First-principles data

Calculations on 3C-GeC with SevenNet-0 (machine-learned potential) yield a bulk modulus K of 166 GPa.

With MACE-MPA-0 (machine-learned potential), we obtain for the (110) surface of gamma-CuBr (F-43m) (8.1 Å film) a specific surface energy of 0.04 J m-2.

Calculations on a (100) slab of PdNi (C2/m, no. 12) (12.8 Å film) with PBEsol yield a DOS within ~0.2 eV of E_F of 1.620 states/eV per atom, a spin polarization ratio near the Fermi energy of -77.78 % and a largest atomic spin magnetic moment of 0.853 μ_B.

Calculations on a two-dimensional crystal of ordered SnS1.25Te0.25Se0.5 with PBEsol (remark: doubtful) yield a DOS within ~0.4 eV of E_F of 0.109 states/eV per atom.

With PBEsol, we obtain for a neutral Ge-on-Si antisite (site 1 of 2) in SnGeSiN4 (Pm) (28-atom cell, from the pure elements) an E_f of 2.02 eV.

Calculations on Ba4ScSbTa2O12 (P4/mmm, no. 123) with PBEsol yield a density ρ of 7.393 g/cm3, a mean nearest-neighbour (NN) spacing of 2.180 Å, a lattice constant a of 5.837 Å, a lattice constant c of 8.371 Å, an average bond length from Sc to its 6 closest atoms of 2.081 Å and an average bond length from Sb to its 6 closest atoms of 2.162 Å.

With vdW-DF-C09, we obtain for an As-for-S substitution (next to 3 V) in ScVS2Se2 (P3m1, no. 156) (1 in 8) a DOS within ~0.4 eV of E_F of 0.526 states/eV per atom.

With PBE+D3(BJ), we obtain for an As-for-Se substitution in skippenite (Bi2Se2Te) (R-3m, no. 166) (12.5% As) a lattice constant a of 4.199 Å, a lattice constant c of 28.83 Å, an average distance from the dopant site to its 3 nearest neighbors of 2.865 Å and a ΔV/V (per-atom volumes) of -1.437 %.

Calculations on the neutral Pb self-interstitial in PbCdSnTe3 (P3m1, no. 156) (24-atom cell) with r2SCAN yield a DOS within ~0.4 eV of E_F of 0.247 states/eV per atom.

Calculations on CdZnO2 (P3m1) with PBEsol yield a mean atomic volume of 13.9 Å³ per atom.

With r2SCAN, we obtain for an Al-for-Cu substitution in BaCu2As2 (I4/mmm, no. 139) (1 in 10) a DOS within ~0.4 eV of E_F of 0.441 states/eV per atom.

Calculations on the neutral O vacancy (next to 1 Al and 1 Nb) in Ba2AlNbO6 (P4/mmm, no. 123) (30-atom cell) with PBEsol (remark: doubtful: the moment doesn't fit the electron count, so bands are partly filled on this k-mesh) yield a calculated largest gap near E_F of 0.813 eV and a calculated energy of the lowest unoccupied state relative to the highest occupied state of 0.000 eV.

Calculations on a (001) slab of Hf2ZrC3 (Immm, no. 71) (9.8 Å film) with PBE yield a work function φ of 3.43 eV.

With r2SCAN, we obtain for V4Fe4BiAs3 (P-43m, no. 215) a mean atomic volume of 14.4 Å³ per atom.

Calculations on a (010) slab of Ga2AlP2As (Cm, no. 8) (3.9 Å film) with PBEsol yield a specific surface energy of 0.69 J m-2.

With PBE+D3(BJ), we obtain for the neutral W vacancy (site 3 of 4) in ordered WS1.75Te0.25 (P3m1, no. 156) (36-atom cell) a calculated energy of the lowest unoccupied state relative to the highest occupied state of 0.000 eV.